First-principles data

zinc-blende Si0.5Ge0.5 (F-43m), antimony substitutional on silicon complexed with a tin substitutional on germanium (SbSi–SnGe), an ordered alloy, charge +1, atom: Ge with 3 Si at 2.38 to 2.39 Å and 1 Sb at 2.60 Å, 2.6 Å from the defect by HSE06 ΔSCF on r2SCAN geometries (remark: such values missed their lab check; one k-point can split like atoms by about 0.3 eV) → core-level Ge 2p binding-energy shift (relative to the perfect crystal) 0.52 eV
amorphous Ga2O3, O atom (bonded to 3 Ga; 3.03 Å from the defect) at interstitial H (charge -1; as H on metal; nearest metals Ga at 1.6 Å, Ga at 1.8 Å, Ga at 3.3 Å, Ga at 3.3 Å and Ga at 3.4 Å) by LAK on r2SCAN geometries (remark: such values missed their lab check; a learned potential made the glass; usually not the lowest form at this charge) → quadrupole coupling C_Q of ¹⁷O 4.36 MHz
single Cu adatom on Ta(110) with Ge in a quarter of its top layer by r2SCAN+rVV10 (remark: this method missed its lab check on metal adatoms; a lower site may have been missed; the clean slab's structure differs between functionals; the added element's arrangement is assumed; one such structure, met by chance) → adsorption energy from the free atom, once it has entered or rearranged the surface -4.007 eV
an O vacancy with added F near the interface of amorphous SiO2 on β-Ga2O3(-201), 1.0 Å into the β-Ga2O3 from interface 1 by HSE06 (remark: one site in one model) → net spin moment (charge state -1) 0.00 μB, length of the F atom's shortest bond, to Ga (charge state -1) 1.896 Å, intrinsic atomic orbital (IAO) charge of the F atom (charge state -1) -0.45 e